First-principles data

r2SCAN+rVV10 predicts that the reaction O-Ru(C5H5)* + H2O → O-Ru(OH)* + CpH (co-reactant's ligand exchange; following O-H* + RuCp2 → O-Ru(C5H5)* + CpH; the grafted Ru is bonded to one O and one OH of the surface) on α-cristobalite SiO2(101) with 4.9 single silanols per nm² (1.63 nm² cell) (remark: this method missed its lab check on barriers; a lower path may exist; a spin crossing wasn't calculated) has a forward reaction barrier from the adsorbed state of 1.33 eV, a ΔE‡ measured from the infinitely separated reactants of 0.35 eV, a reverse barrier from an intermediate of 0.48 eV and a max(Ej − Ei) over all states i and later states j of the reaction path, including the desorbed state of 3.30 eV.

ωB97M-V//r2SCAN+rVV10 with a CCSD(T) cluster correction gives the reaction SnCl4(g) + H* → SnCl3* + HCl(g) (exchange with a surface group; the two bonds swap partners) at a surface Ge atom next to Si on H-covered Si(001)-2×1 (2.36 nm² cell) (remark: not checked against measurements; a lower path may exist) a forward reaction barrier from the adsorbed state of 1.59 eV, a ΔE‡ measured from the infinitely separated reactants of 1.13 eV, a barrier for the back reaction of the adsorbed products of 1.97 eV and a max(Ej − Ei) over all states i and later states j of the reaction path, including the desorbed state of 1.59 eV.

HSE06-D3(BJ)//r2SCAN+rVV10 predicts that the reaction C (second layer) + Si (top layer) → C (top layer) + Si (second layer) (direct exchange between the top two layers; the two bonded atoms swap places directly, with no adatom or vacancy to help) on Cl-passivated Si(001)-(2×1) (lateral cell area of 2.36 nm²) (remark: not checked against measurements) has a reaction barrier of 3.22 eV and a reverse barrier from an intermediate of 1.92 eV.

RPBE//r2SCAN+rVV10 gives the etch step H2O2(g) → H2O (near the surface, with no covalent bond to it) + O (on its neighbour Si and the site's own Si), with the surface's Si-Si (the named bond) parted (the first reaction of H2O2 near the Si-Si back bond of (*Si)3SiH) on Si(111) with a full layer of H, one on each top Si atom (A = 1.15 nm² per surface cell) (remark: r2SCAN+rVV10 missed its lab check on barriers; a structure isn't fully relaxed; another bond may react more easily) an intrinsic barrier from the adsorbed state of 1.01 eV, a relative energy of the transition state, with the separated reactants as zero of 1.16 eV, a reverse activation barrier, Ea,rev of 4.81 eV and an overall barrier (largest rise from any state to a later one) of 1.16 eV.

rev-vdW-DF2//r2SCAN+rVV10 gives the reaction C3H9Si* + H2O → C3H10OSi + H* at a full inhibitor layer of (dimethylamino)trimethylsilane (bound by SiMe3(NMe2) + H* → SiC3H9* + C2H7N; 2.7 per nm²) on amorphous Al2O3 with 7.2 OH per nm² (1.11 nm² cell) (remark: r2SCAN+rVV10 missed its lab check on layers' densities and losses; a higher saddle may lie on the way; a lower path may exist; one patch of a glass that a learned potential made; the slab has a lower form) a transition-state energy relative to the adsorbed state of 1.67 eV and a transition-state level, with the zero of energy at the separated reactants of 0.93 eV.

optB88-vdW//r2SCAN+rVV10 gives the reaction Mo(NtBu)2(NMe2)2 → MoC12H30N4* (in which the surface's N-Si bond parts; Mo(NtBu)2(NMe2)2 = bis(tert-butylimido)bis(dimethylamido)molybdenum) on amorphous Si3N4 with 4.3×10¹⁴ cm⁻² NH2 and 4.3×10¹⁴ cm⁻² NH (slab cell with a surface area of 2.33 nm²) (remark: r2SCAN+rVV10 missed its lab check on barriers; its edge-sharing tetrahedra may be unusually reactive; one patch of a glass that a learned potential made; the slab has a lower form) a transition-state energy relative to the adsorbed state of 1.37 eV and a transition-state level, with the zero of energy at the separated reactants of 0.07 eV.

HSE06-D3(BJ)//r2SCAN+rVV10 predicts that the reaction SiMe2(NMe2)2 → SiMe2(NMe2)* + NMe2* (SiMe2(NMe2)2 = bis(dimethylamino)dimethylsilane) on amorphous HfO2 with 6.7 OH per nm² (1.19 nm² cell) (remark: r2SCAN+rVV10 missed its lab check on barriers; one patch of a glass that a learned potential made) has a transition-state energy relative to the adsorbed state of 1.44 eV and a transition-state level, with the zero of energy at the separated reactants of 0.08 eV.

optB88-vdW//r2SCAN+rVV10 gives the reaction WCl5 → WCl5* (between the inhibitors) at a full inhibitor layer of bis(dimethylamino)dimethylsilane (bound by SiMe2(NMe2)2 → SiC4H12N* + C2H6N*; 1.3 per nm²) on clean (110) surface of tungsten (slab cell with a surface area of 1.48 nm²) (remark: not checked against measurements; the adsorbed precursor is ionized, so this holds only at about one per cell; the top may be a constrained point on the way into the layer) a transition-state energy relative to the adsorbed state of 0.36 eV.

HSE06-D3(BJ)//r2SCAN+rVV10 predicts that the reaction O-H* + BCl3 → O-BCl2* + HCl (first ligand exchange) on hydroxylated monoclinic ZrO2(-111), with 4.5 bridging OH per nm² (1.33 nm² cell) (remark: r2SCAN+rVV10 missed its lab check on barriers) has a forward reaction barrier from the adsorbed state of 1.10 eV, a ΔE‡ measured from the infinitely separated reactants of -1.44 eV and a reverse barrier from an intermediate of 1.91 eV.

r2SCAN+rVV10 gives the reaction [C4H10O3Si]H* + MoCl5 → [C4H10O3Si]MoCl4* + HCl at a full inhibitor layer of butyltrihydroxysilane (bound by Si(nBu)(OH)3 → SiC4H11O3* + ½ H2; 5.6 per nm²), less one molecule per cell, on bare TiN(100) slab (slab cell with a surface area of 1.78 nm²) (remark: not checked against measurements; the adsorbed precursor is ionized, so this holds only at about one per cell) a transition-state energy relative to the adsorbed state of 1.15 eV.

HSE06-D3(BJ)//r2SCAN+rVV10 with a CCSD(T) cluster correction predicts that the etch step (*Ge)2(*GeCl)GeCl + H2O(g) → (*Ge)2(*GeCl)Ge(OH) + HCl(g) (H2O replacing Cl) on Ge(100)-(2×1), with one Cl on each dimer atom (1.28 nm² cell) (remark: r2SCAN+rVV10 missed its lab check on barriers) has a ΔE‡ relative to the adsorbed reactants of 0.97 eV, a transition-state energy minus the sum of the isolated reactant energies of 0.48 eV, a transition-state energy relative to the adsorbed products of 0.10 eV and a max(E_later − E_earlier) over all pairs of states on the reaction pathway, desorption included of 1.05 eV.

HSE06-D3(BJ)//r2SCAN+rVV10 gives the reaction H2O(g) → OH* + H* (dissociative adsorption; OH goes to the Al adatom and H to the N rest atom) at an adatom and the nearest rest atom (bare Al and bare N) on bare AlN(000-1)-2×2 surface with Al adatoms (lateral cell area of 1.00 nm²) (remark: r2SCAN+rVV10 missed its lab check on barriers) a forward reaction barrier from the adsorbed state of 0.06 eV, a ΔE‡ measured from the infinitely separated reactants of -1.43 eV, a barrier for the reverse reaction of 2.37 eV and an overall energy barrier (largest rise from any state to a later one) of 0.06 eV.